DFT results

| compound | symmetry | case | theory | remark | result |
|---|---|---|---|---|---|
| adsorbate-free W(110) | - | O atom (bonded to H and C, and to W of the surface) of intact adsorbed EtCOOH, θ = 0.88 nm⁻² | PBEsol ΔSCF on r²SCAN+rVV10 geometries | its lab check passed, but had no case like this | binding energy of the O 1s photoemission line (zero at the Fermi level, calibrated using one measured line) 533.38 eV |
| MgO | - | substitutional gallium impurity at the magnesium site, charge state +1, free-carrier scattering neglected, defect concentration 1 × 10²⁰ cm⁻³ | PBEsol (partly with r²SCAN force constants) + T-matrix and Boltzmann transport | the same calculation in r2SCAN missed its lab check on dopants that give free carriers; the defect's scattering is probably a little low | κ<sub>L</sub> (300 K, boundary MFP 20 nm) 17.7 W/m·K; κ<sub>L</sub> (300 K, boundary MFP 100 nm) 27.5 W/m·K; κ<sub>L</sub> (300 K, boundary MFP 1000 nm) 36.2 W/m·K |
| splitting of the Si–Si bond of the Si model cluster Si(SiH<sub>3</sub>)(OH)<sub>2</sub>-SiH<sub>3</sub> by HF acting with HCl under aqueous conditions | - | 3 more waters included explicitly, 1 mol dm⁻³ etchant with its components already associated, proceeds associatively | ωB97M-V/SMD//B3LYP-D4 | this method missed its lab check | G(reactant complex) − G(separated reactants) at 25 °C 19.4 kJ mol⁻¹; activation free energy ΔG‡ from the isolated reactants to TS1 at 25 °C (H transfer with formation of the Si-F bond) 66.1 kJ mol⁻¹; Gibbs free energy of the intermediate (adduct) relative to the separated reactants at 25 °C 60.9 kJ mol⁻¹; ΔG(25 °C) for separated reactants → TS2 (2 H transfers accompanying Si–Si cleavage) 84.6 kJ mol⁻¹; Gibbs energy ΔG of the post-reactive complex relative to the reactants at infinite separation (25 °C) -114.2 kJ mol⁻¹ |
| rhombohedral GaInO<sub>4</sub>Zn | R3m | substitutional vanadium impurity at the gallium site, atoms exchanged with reservoirs of the pure elements | HSE06 | a hybrid suits this metal reservoir poorly; not checked against measurements | formation energy ΔE<sub>f</sub> with the Fermi level at the center of the bandgap -2.37 eV; q minimizing the formation energy E<sub>f</sub>(q) at E<sub>F</sub> = E<sub>g</sub>/2 above the VBM 1 e; defect formation energy ΔH<sub>D</sub>,q (q = +2, E<sub>F</sub> = E<sub>V</sub>) -5.09 eV; defect formation energy ΔH<sub>D</sub>,q (q = +1, E<sub>F</sub> = E<sub>V</sub>) -3.89 eV; defect formation energy ΔH<sub>D</sub>,q (q = 0, E<sub>F</sub> = E<sub>V</sub>) -1.55 eV |
| Si | - | nitrogen–boron defect pair (N<sub>Si</sub>–B<sub>Si</sub>), charge 0, C3v symmetry, local vibrational mode: the 2nd highest of 2, 2-fold degenerate | RPBE at r²SCAN's lattice | - | vibrational wavenumber in the harmonic approximation using a cell with 64 sites and a single k point 641 cm^-1 |
| Si dangling bond with two Si back bonds and one O back bond near the Si(001)/HfO<sub>2</sub> interface after F addition | - | 0.5 Å deep in Si, interface 1, top HfO<sub>2</sub>/Si(001) interface | HISS | one site in one model; the site was built around H, so may be tight; a lower structure may be missing; not checked against measurements | energy gain on capture of a free F atom (positive if bound) without change of the charge state 0 6.22 eV; E<sub>b</sub> vs. free F atom (E<sub>F</sub> = E<sub>V</sub> of Si, positive if bound) 5.80 eV; binding energy E<sub>b</sub> with respect to a free F atom (E<sub>F</sub> at Si mid-gap, E<sub>b</sub> > 0 if bound) 6.22 eV; F binding energy with respect to the isolated atom, Fermi energy at the conduction-band edge of Si (positive if binding is favourable) 6.18 eV |
| hexagonal Os | P6<sub>3</sub>/mmc | freestanding [0001]-oriented nanowire, 1 nm in diameter,, 24 atoms/cell | RPBE on rescaled r²SCAN geometries | this method missed its lab check on elements' work functions | WF 4.75 eV |
| amorphous Al<sub>2</sub>O<sub>3</sub> with 7.2 OH/nm² | - | reaction O-H* + Hf(MeCp)2Me(OMe) → O-Hf(MeCp)2(OMe)* + CH4 (Hf(MeCp)2Me(OMe) = methoxo(methyl)bis(methylcyclopentadienyl)hafnium), at a gas pressure of 10 Pa, in a 2.22 nm² simulation cell | transition-state theory on HSE06-D3(BJ)//r²SCAN+rVV10 | r2SCAN+rVV10 missed its lab check on sticking probabilities; includes a rearrangement of the surface; one patch of a glass that a learned potential made; the slab has a lower form | log10(r<sub>net</sub> / s⁻¹) per site at 150 °C, competing reactions neglected 3.6; log10(r<sub>net</sub> / s⁻¹) per site at 250 °C, competing reactions neglected 2.0; log10(r<sub>net</sub> / s⁻¹) per site at 350 °C, competing reactions neglected 0.8; log10(r<sub>net</sub> / s⁻¹) per site at 450 °C, competing reactions neglected 0.0 |
| the gas-phase reaction V(OSiMe3)4 → V(OSiMe3)3 + OSiMe3 | - | - | a collision-limit estimate on ωB97M-V//PBE0-D3(BJ) | not checked against measurements | log10(k∞,max/s⁻¹) at 200 °C -22.0; log10(k∞,max/s⁻¹) at 300 °C -14.3; log10(k∞,max/s⁻¹) at 400 °C -9.0 |
| adsorbate-free Co(0001) | - | C atom (in CH3Al; bonded to 3 H and Al) of reacted AlMe2Cl (split into CH3Al (on Co), CH3 (on Co) and Cl (on Co)), θ = 1.19 nm⁻² | r²SCAN on r²SCAN+rVV10 geometries | other products may be lower | Bader charge on C in the ground state -0.78 e |
| Ru_4 on clean NiAl(110) | - | most stable configuration found, no reaction with the surface | r²SCAN+rVV10 | this method missed its lab check | cluster binding energy per atom vs. separated adatoms on the surface (positive = bound) 0.61 eV; E<sub>detach</sub> (one atom to an isolated adatom) 1.58 eV; formation energy per atom relative to the bulk metal 1.52 eV; binding energy per atom relative to free atoms (positive = bound) 5.15 eV; fragmentation energy into adsorbed clusters of 2 and 2 atoms 1.88 eV |
| polar orthorhombic (Pca21) Hf0.5Zr0.5O2 with Ca on 6.25% of the cation sites and W on 6.25% of the cation sites | - | stress-free, one quasi-random Hf14Zr14Ca2W2O64 cell, uniform polarization reversal through the tetragonal structure | HSE06 on r²SCAN+rVV10 geometries | not checked against measurements | energy barrier for polarization reversal 28.3 meV per formula unit |
| free-standing ZrO<sub>2</sub> slab (parent phase: polar orthorhombic Pca21, orientation: (001), cation layers: 6) | - | polar c axis, 1 O replaced by N on the positive surface and 1 by F on the negative surface per 27 Å² cell | r²SCAN+rVV10 | not checked against measurements | cation interlayer relaxation Δd_1,2 vs. bulk (counted from the P+ surface) -13.0 %; cation interlayer relaxation Δd_2,3 vs. bulk (counted from the P+ surface) 1.6 %; cation interlayer relaxation Δd_3,4 vs. bulk (counted from the P+ surface) -0.8 %; cation interlayer relaxation Δd_4,5 vs. bulk (counted from the P+ surface) 0.5 %; cation interlayer relaxation Δd_5,6 vs. bulk (counted from the P+ surface) -1.0 % |
| Si<sub>2</sub>H<sub>6</sub>* → 2 SiH<sub>3</sub>* on N(CH<sub>3</sub>)<sub>2</sub>-precovered Mo(110) (4.5 N(CH<sub>3</sub>)<sub>2</sub>/nm²) | - | supercell area of 1.12 nm² | RPBE//rev-vdW-DF2 | only an estimate, as no saddle converged | saddle-point energy with respect to the gaseous reactant 2.12 eV |
| zinc blende Si<sub>0.5</sub>Ge<sub>0.5</sub> | - | substitutional selenium impurity at the silicon site, ordered phase of the alloy, minimum-energy defect configuration at each q | r2SCAN | not checked against measurements | relaxation volume in charge state 0 9.5 Å3; strain derivative of the formation energy in charge state 0 under tensile biaxial strain in the (001) plane -65 meV/%; ∂E<sub>form</sub>/∂ε for [110] uniaxial loading with free lateral relaxation, tensile strain positive, charge 0 -31 meV/% |
| (110) superlattice composed of the perovskites SrTiO<sub>3</sub> and BaTiO<sub>3</sub> | - | 2 and 2 cation planes in turn, stress-free, space group Pc, pseudocubic axes a ≤ b, single domain at 0 K and fixed strain | PBEsol | the same calculation in r2SCAN+rVV10 missed its lab check; seems to include a switch that may be irreversible; the cell is polar, so this may be a frozen ferroelectric's response; omits the quantum motion that keeps real SrTiO3 non-polar | k value normal to the layers between fields of ±1 MV/cm 361; induced polarization P<sub>ind</sub> (1 MV/cm, E ⊥ layers) 31.83 μC/cm2; dielectric energy density under a field of 1 MV/cm applied normal to the layers 5.82 J/cm³ |
| single W atom on free-standing graphene with a six-atom vacancy (one ring removed) whose 6 edge atoms are substituted by O | - | - | rev-vdW-DF2 on r²SCAN+rVV10 geometries | not checked against measurements; assumes that the spin changes freely | E<sub>b</sub> for penetration through the sheet, from the landing site 1.16 eV |
| Σ5 (110)/(7-10)[001] asymmetric tilt grain boundary in bcc Ta | - | - | r2SCAN | this method missed its lab check; may depend on the cell's size | grain-boundary energy γ<sub>GB</sub> 1.59 J m-2; interfacial excess volume per unit area 0.21 Å |
| reaction SiCH2CHCH2(a) → CH2CHCH2(a) + Si(a) on NiSi2(111) (Si termination) | - | - | harmonic transition-state theory on optB88-vdW//rev-vdW-DF2 | the same calculation in rev-vdW-DF2 missed its lab check on barriers | log10 of the rate constant of the forward reaction in s⁻¹ at 200 °C 5.1; log10 of the rate constant of the forward reaction in s⁻¹ at 300 °C 6.6; log10 of the rate constant of the forward reaction in s⁻¹ at 400 °C 7.6; log10(k<sub>rev</sub>/s⁻¹) at 300 °C, per site at unit coverages 5.6 |
| SiH<sub>4</sub>* + Cl* → SiH<sub>3</sub>* + HCl* on Ru/Si-terminated CsCl-type RuSi(110) | - | - | rev-vdW-DF2 | this method missed its lab check; no saddle was found on the path; the top lies below the separated reactants or products | barrier along the proposed path, relative to the separately adsorbed reactants 0.65 eV |
| aqueous [GeCl6]²⁻ | - | octahedral, singlet | ωB97M-V/SMD//B3LYP-D4 with 12 explicit outer waters | - | Σq_IAO(outer H2O) -0.35 e |
| pristine anatase TiO<sub>2</sub>(101) | - | C atom (bonded to H and 2 O) of intact adsorbed HCOOH, θ = 0.86 nm⁻² | r²SCAN on r²SCAN+rVV10 geometries | less sure, as electrons probably drifted into a level that the hole pulls down | Bader atomic charge q(C) in the core-hole final state, hole charge counted 0.58 e; adsorbate Bader electron gain in the core-hole state (overstates charge transfer) 0.27 |
| amorphous HfO2 with 6.7 OH per nm² | - | reaction O-H* + Hf(NEtMe)4 → O-Hf(NEtMe)3* + HNEtMe (Hf(NEtMe)4 = tetrakis(ethylmethylamido)hafnium) at a full inhibitor layer of acetylacetone (enol) (bound by Hacac + OH* → C5H7O2* + H2O; 3.3 per nm²), 1.19 nm² cell, gas at 10 Pa | transition-state theory on HSE06-D3(BJ)//r²SCAN+rVV10 | not checked against measurements; a surface atom is drawn up, over an unknown barrier; an unconfirmed saddle; one patch of a glass that a learned potential made; with estimated vibrations | log10(k_−1/s⁻¹) for the reverse step at 250 °C 5.4; log10 of the reaction probability at 250 °C -24.1 |
| aqueous reaction HF + H4O7Si4 (SMILES O[Si]12O[SiH]3O[SiH](O[SiH](O3)O1)O2) → H3FO6Si4 (SMILES F[Si]12O[SiH]3O[SiH](O[SiH](O3)O1)O2) + H2O | - | undissociated solutes at 1 mol L⁻¹ in pure water, no explicit solvent molecules | PBE0-D3(BJ)/SMD//B3LYP-D4 | checked against only a few measurements; the continuum hydrates HF too weakly | ΔG at 25 °C -16.5 kJ mol⁻¹ |
| B at the coincidence interface of Ir(111) with bcc Ta(110) | - | most stable interstitial site, one solute atom per 0.77 nm², matched at 6:5 surface cells, rotated by 19.5°, Ta strained by 0.8% and -1.3% | r2SCAN | not checked against measurements; an idealized interface, with no sites tried inside the Ta | energy change on moving the solute from an interstitial site in bulk Ir to the segregation site -0.62 eV |
| gaseous SnHBr3 | - | name: tribromohydridotin | binary-encounter-Bethe (BEB) theory on Hartree-Fock orbitals with an ωB97M-V threshold | not checked against measurements | maximum of the total ionization cross section σ<sub>ion</sub>(E) for electron collisions 15.2 Å²; E(σ<sub>max</sub>) for electron-impact ionization 62 eV |
| amorphous SiO<sub>2</sub> with 4.1 OH groups/nm² | - | Hf atom (in Cl2Hf; bonded to 2 Cl, and to 2 O of the surface) of the adsorbed product of the step O-H* + O-HfCl3* → (O)2HfCl2* + HCl (earlier: HfCl4 binds at O-H and loses Cl as HCl), θ = 0.69 nm⁻² | r²SCAN+rVV10 | one small patch, and a learned potential made the glass; the surface is metastable, as it has a lower form; the product may have lower forms | distance from Hf to its nearest bonded Cl neighbour 2.32 Å; d<sub>max</sub>(Hf–Cl) 2.34 Å; shortest adsorbate–surface Hf–O distance 1.90 Å; d<sub>max</sub>(Hf–O_surf) 1.92 Å; Δz above the uppermost heavy atom of the adsorbate-free surface 0.3 Å |
| [CrCl(OH)<sub>2</sub>(H<sub>2</sub>O)<sub>3</sub>] dissolved in water | - | six-coordinate octahedral, total spin 3/2 | ωB97M-V/SMD//B3LYP-D4 with no outer waters | - | IAO charge on Cr 1.45 e; IAO-derived charge of ligand Cl -0.70 e; mean q<sub>IAO</sub> per H₂O ligand 0.15 e; mean IAO fragment charge per hydroxido ligand -0.61 e; IAO partial charge of the most positively charged hydrogen atom 0.438 e; Cr atomic spin density 2.89 |
| gaseous ZnEt2(OMe2) | - | - | PBE0-D3(BJ) | - | total dipole moment 2.57 D; ε<sub>HOMO</sub> -6.14 eV; theoretical H-L gap 5.84 eV; ZPE 551.4 kJ mol⁻¹; S° at T = 298 K 487 J/(mol K); ω of the strongest IR band (harmonic) 3019 cm^-1 |
| nitrided SiO<sub>2</sub> layer on the basal faces of 4H-SiC | - | C atom (bonded to 3 Si at 1.81 to 1.85 Å; 1.6 Å from the defect's centre; 0.9 Å into the 4H-SiC from the interface at the C face (000-1) of 4H-SiC) at interstitial H (charge -1; 0.7 Å into the amorphous SiO2 from the interface at the C face (000-1) of 4H-SiC) in a stack | HSE06 ΔSCF | atoms' shifts narrowly missed their lab check; one small model of the interface; the H stays a proton, with its electrons on the stack's own atoms | ΔE<sub>B</sub>(C 1s) relative to the same atom in the defect-free system -3.85 eV |
| aqueous [GeF<sub>2</sub>(OH)<sub>4</sub>]²⁻ ion | - | octahedral, spin multiplicity 1 | ωB97M-V/SMD//B3LYP-D4 with no outer waters | - | ε<sub>HOMO</sub> -9.998 eV; ε<sub>LUMO</sub> (orbital may be diffuse) 0.857 eV; implicit-solvent free energy of solvation -936.2 kJ mol⁻¹; total dipole moment (COM origin) 5.69 D |
| polar dissociation of an isolated NbOCl molecule to NbCl⁺ and O⁻ by electron impact | - | - | r²SCAN-D4//ωB97X-D3(BJ) | not checked against measurements | thermochemical threshold at 0 K 13.35 eV |